First-principles data

| compound | space group | system | functional | remark | result |
|---|---|---|---|---|---|
| Si–Si oxidation reaction between the HO2⁻ anion and the SiF3–SiH3 molecular cluster model of silicon in water | - | microsolvated by 3 additional H2O, c(etchant) = 1 mol/L, oxidation in multiple steps | ωB97M-V/C-PCM//B3LYP-D4 | this method missed its lab check; no saddle was found, so a constrained structure stands in for it | Gibbs free energy change at 25 °C from the separated reactants to transition state 1 (Si-O bond-forming step) 32.8 kJ mol⁻¹ |
| amorphous ternary oxide containing indium and zinc in a mole ratio of 1 to 2 | - | Zn atom (bonded to 4 O; 2.52 Å from the defect) (the higher in coupling of 2 such) at interstitial H (charge -1; as a hydroxyl; nearest metals Zn at 2.5 Å, Zn at 2.5 Å, In at 2.5 Å, Zn at 2.6 Å and Zn at 2.8 Å) | LAK on r2SCAN geometries | such values missed their lab check; a learned potential made the glass; metals trap two of the electrons, and in HSE06 such forms are almost never as stable as charge +1; the sign means little, as η is near 1 | QCC C_Q for Zn-67 13.5 MHz |
| 3C-silicon carbide | #216 | Zn_C, chemical potentials referenced to the elemental phases | HSE | not checked against measurements | defect formation energy at mid-gap 6.93 eV; equilibrium charge state for a mid-gap Fermi level 1 e; formation energy in the +4 charge state with the Fermi level at the valence band maximum 3.76 eV; formation energy in the +2 charge state with the Fermi level at the valence band maximum 4.88 eV; formation energy in the +1 charge state with the Fermi level at the valence band maximum 5.82 eV; formation energy in the 0 charge state with the Fermi level at the valence band maximum 7.62 eV |
| substrate-free HfO2 film 8 cation layers thick, cut parallel to the (112) plane of the tetragonal P42/nmc crystal | - | indexing cell 3.6 Å × 3.6 Å × 5.2 Å, O-to-NH substitution density of 3 per 36 Å² per side | one-shot HSE06 on r2SCAN+rVV10 orbitals and geometries | not checked against measurements | surface energy σ (mean of both faces, relative to the crystal and free NH3 and H2O at 0 K) 2.65 J m-2; ΔE vs. bulk m-phase (P21/c) and free NH3 and H2O at 0 K 907.5 meV per cation; ΔE_bulk of the parent phase relative to the m-phase (P21/c) 155.5 meV per cation; ΔE_rxn of the bare slab with NH3, evolving H2O, per O exchanged for NH (negative if exothermic) 0.725 eV |
| amorphous InGaZnO4 of low density (5.24 g/cm³) | - | O atom (bonded to 2 In and 1 Ga; to 3 In and 1 Ga without the defect; 3.40 Å from the defect) at an O vacancy (charge +2; the missing O was bonded to 1 In, 2 Ga and 1 Zn; nearest metals Ga at 1.9 Å, Ga at 2.0 Å, Zn at 2.1 Å, In at 2.5 Å and Zn at 3.7 Å) | LAK on r2SCAN geometries | such values missed their lab check; a learned potential made the glass; includes a lasting rearrangement of the glass | electric quadrupole coupling constant C_Q of the O-17 nucleus 4.50 MHz |
| 2H-WSe2:P (P63/mmc, [P] = 5.0×10²⁰ cm⁻³, 1.56% of Se sites) | - | bulk layered structure, periodically repeated neutral impurities, r2SCAN+rVV10 lattice of the pure host, spin-orbit coupling not included | r2SCAN on r2SCAN+rVV10 geometries | not checked against measurements | rms hole–defect scattering matrix element of the dopant multiplied by supercell volume Ω, for q = 0.95 Å⁻¹ at 0.27 eV from the valence band maximum 6 eV Å³ |
| amorphous MoO3 with 4.1 OH/nm² (model of the native oxide on Mo) | - | HfCl4 adsorbed on a full inhibitor layer of butanethiol (bound by BuSH + OH* → C4H9S* + H2O; 4.1 per nm²), less one molecule per cell,, supercell area of 1.46 nm² | r2SCAN+rVV10 | not checked against measurements; one patch of a glass that a learned potential made | adsorption energy for molecular (undissociated) adsorption, negative if favourable -1.34 eV |
| gaseous HOCO | - | name: hydroxyformyl radical | ωB97M-V without VV10//ωB97X-D3(BJ) | not checked against measurements | static electronic polarizability (αxx + αyy + αzz)/3 3.32 Å³ |
| gaseous PMe2(NCO) | - | name: (isocyanato)dimethylphosphine | ωB97M-V//ωB97X-D3(BJ) | - | cation energy change on optimisation from the neutral molecule's geometry -0.71 eV |
| the reaction 3 Rh(C2H4)2Cp(g) + 4 SiH3N(CH3)2(g) → Rh3Si4(s) + 3 CpH(g) + 4 CH3NCH2(g) + 6 C2H4(g) + 13/2 H2(g) | - | - | r2SCAN+rVV10//rev-vdW-DF2 | this method missed its lab check, putting depositions too far uphill | ΔE_elec of reaction 2.09 eV; reaction Gibbs energy at 200 °C with all gaseous species at partial pressures of 1 bar -7.03 eV; reaction Gibbs energy at 300 °C with all gaseous species at partial pressures of 1 bar -8.71 eV; reaction Gibbs energy at 400 °C with all gaseous species at partial pressures of 1 bar -10.38 eV |
| Si:ZrO2, tetragonal P42/nmc, 6.25% cation-site substitution with 1.56% O-site vacancies that are not charge-compensated | - | zero stress, one Zr30Si2O63 special quasirandom structure (SQS) | HSE06 on r2SCAN+rVV10 geometries | not checked against measurements | HOMO offset relative to the polar orthorhombic Pca2_1 phase, with levels aligned at the anions 0.10 eV; CBM position referenced to the CBM of the polar Pca21 phase, using anion alignment 0.13 eV |
| dissociation of gaseous Se(SiH3)2 into Se(SiH3) and SiH3 | - | - | r2SCAN-D4//ωB97X-D3(BJ) | not checked against measurements | bond dissociation energy at 0 K 3.12 eV |
| A-type lanthanum oxide | - | O_i, q = -1, S = 1/2, ~C_2h | DD-PBE0 on HSE06 geometries | this charge is never the stable one | N↑ − N↓ summed over all La atoms -0.01 electrons; N↑ − N↓ summed over all O atoms 1.01 electrons |
| dissociative attachment of a free electron to Hf(O)H (gas phase, products HfH⁻ and O) | - | - | r2SCAN-D4//ωB97X-D3(BJ) | not checked against measurements | thermochemical threshold at 0 K 7.58 eV |
| Si–H oxidation in Si(GeH3)(SiH3)(OH)–H (SiGe cluster model) by H2O2(aq) | - | microsolvated by 3 additional H2O, c(etchant) = 1 mol/L, oxidation in multiple steps | r2SCAN-D4/SMD//B3LYP-D4 | this method missed its lab check; the change with temperature is unreliable | log₁₀(k_TST/s⁻¹) per bond (80 °C, [etchant] = 1 M) 0.7 |
| the (30-35) twin boundary in WC-type MoP | - | - | RPBE | not checked against measurements | work of separation 2.91 J m-2 |
| GeHF2-GeH3 + F⁻ reaction in water (Ge-Ge cleavage, Ge cluster model) | - | with 3 extra explicit water molecules and 1 M etchant, via an associative route | r2SCAN-D4/SMD//B3LYP-D4 | this method missed its lab check | Gibbs free energy of the reactant complex relative to the separated reactants at 25 °C 33.6 kJ mol⁻¹; Gibbs free energy of the first intermediate (adduct) relative to the separated reactants at 25 °C 4.5 kJ mol⁻¹; free energy of the second transition state (formation of the Ge–O bond) relative to the isolated reactants at 25 °C 54.5 kJ mol⁻¹; G(INT2, adduct) − G(separated reactants) at 25 °C 47.0 kJ mol⁻¹; Gibbs energy of the third transition state relative to the separated reactants (Ge-Ge breaks, 25 °C) 113.9 kJ/mol; G_rel of intermediate 3 (bond cleaved, new substituent on the central atom, 25 °C, zero at isolated reactants) 98.8 kJ mol⁻¹ |
| V/1H-MoS2 monolayer with one upper-face S monovacancy (one V atom, no substrate) | - | adsorption site on approach from below | r2SCAN+rVV10 | this method missed its lab check | z − z_mid, with z_mid the mid-plane of the sheet -2.92 Å |
| bare Ru(0001) | - | B atom (bonded to 3 Cl, and to 3 Ru of the surface) of intact adsorbed BCl3, coverage 0.99 per nm² | PBEsol ΔSCF on r2SCAN+rVV10 geometries | not checked against measurements; at best metastable, as a reacted form is lower | XPS chemical shift of B 1s vs. B bonded to 3 Cl in BCl3(g) (adsorbate-free surface work function added) -2.86 eV |
| CH2CCH adsorbed on Si-terminated hexagonal MoSi2(10-11) | - | - | optB88-vdW//rev-vdW-DF2 | the same calculation in rev-vdW-DF2 missed its lab check | formation energy w.r.t. CH4(g) + H2(g) 2.61 eV |
| isolated neutral Pd–Sb atom pair | - | for the lowest-energy unrestricted determinant found | scalar-relativistic ωB97M-V | unlike r2SCAN's | excess of α over β electrons at an interatomic distance of 0.5 Å 3; excess of α over β electrons at an interatomic distance of 1.2 Å 1 |
| isolated neutral Be–Ge atom pair | - | lowest state found, referenced to the free atoms | scalar-relativistic MP2 | not checked against measurements | interaction potential at an internuclear distance of 0.1 Å 8994.5 eV; interaction potential at an internuclear distance of 0.125 Å 6249.6 eV; interaction potential at an internuclear distance of 0.15 Å 4529.1 eV; interaction potential at an internuclear distance of 0.2 Å 2573.3 eV; interaction potential at an internuclear distance of 0.25 Å 1587.3 eV; interaction potential at an internuclear distance of 0.3 Å 1050.7 eV |
| H–Si(100)(2×1) with one Si–H bond per dimer atom | - | band of the bend of SiH bonded to three Si (4 modes per cell) at the reacting site before the step Si-H* + SiMe3Cl → Si-SiMe3* + HCl, simulation cell of 1.2 nm² | GGA-PBEsol | not checked against measurements; rough, from few k-points | in-plane IR intensity per cell (x + y) 1200 km/mol |
| ZrO2 (polar orthorhombic Pca2₁) doped with Zn on 6.25% of the cation sublattice and charge-balanced by vacancies on 3.12% of O sites | - | zero stress, one Zr30Zn2O62 special quasirandom structure (SQS) | DFT-LDA | not checked against measurements | mean optical dielectric constant 5.39 |
| amorphous indium gallium zinc oxide with an atomic ratio of In:Ga:Zn = 1:4:1 | - | In atom (bonded to 5 O; 3.92 Å from the defect) at interstitial H (charge +1; as a hydroxyl; nearest metals Ga at 2.4 Å, Ga at 2.5 Å, Ga at 2.6 Å, Ga at 2.6 Å and In at 2.7 Å) | HSE06 on r2SCAN geometries | such values missed their lab check, which had only other elements; a learned potential made the glass | QCC C_Q for In-115 -298 MHz |
| Nb3Si2 | #127 | - | rev-vdW-DF2 | not checked against measurements | harmonic formation free energy at 200 °C -0.602 eV per atom; harmonic formation free energy at 300 °C -0.598 eV per atom; harmonic formation free energy at 400 °C -0.593 eV per atom |
| InN (indium nitride) | #186 | tin on the indium site at the (10-10) inversion domain boundary (IDB*), defect charge of +1 | r²SCAN | - | Q_Bader(Sn), site nearest the fault plane 1.99 e; distance between tin and its closest atom, for Sn on the site nearest the fault plane 2.077 Å; Q_Bader(Sn), far from the fault 2.00 e; shortest bond length of Sn in the bulk-like region away from the fault 2.085 Å |
| NiAl (nickel monoaluminide) | #221 | freestanding NW (wire axis ∥ [100], D = 0.91 nm), wire stoichiometry Al8Ni8, 16 atoms in the 1D unit cell | r²SCAN | not checked against measurements; magnetic here, unlike the bulk, perhaps spuriously | energy ΔE above the bulk crystalline phase (T = 0 K) 0.714 eV per atom; energy relative to bulk, normalised to the nominal surface area (T = 0 K) 2.23 J m-2 |
| otherwise H-covered Ge(001) with a (2×1) reconstruction | - | reaction Ga(CH3)2* + H* → GaCH3* + CH4(g) (elimination from an adsorbed fragment; the group's CH3 leaves with the other site's H) at neighbouring atoms of two dimers in one row (Ge-Ga(CH3)2 and Ge-H), surface supercell of 2.56 nm² | transition-state theory on rev-vdW-DF2//r2SCAN+rVV10 | not checked against measurements | log10 of the rate coefficient for crossing the barrier, in s⁻¹, at 300 °C 0.3; log10 of the rate coefficient for crossing the barrier, in s⁻¹, at 400 °C 2.1; log10 of the rate coefficient for crossing the barrier, in s⁻¹, at 500 °C 3.5 |
| ZrCu2Zn | Fm-3m | r2SCAN structure | r2SCAN with spin–orbit coupling | - | average Fermi velocity 6.14 ×10⁵ m/s |
| Cu (copper) | #225 | Ru_Cu-N_i pair, 108-site cell, d_pair = 3.12 Å, 3 host neighbors in common, CN(N–Cu) = 6 | PBEsol on rescaled r2SCAN geometries | not checked against measurements | binding energy Eb (positive values indicate an attractive interaction) -0.102 eV |
| (0001) surface of wurtzite CoO bearing 5.7 bridging OH groups per square nanometre, representing cobalt native oxide | - | inhibitor layer of pyridine (bound by pyridine → pyridine*), 0.7 molecules per nm² in a 1.40 nm² surface cell | r2SCAN+rVV10 | this layer may not form | E_HOMO − E_vac of the slab -3.71 eV; slab CBM vs. vacuum -2.77 eV |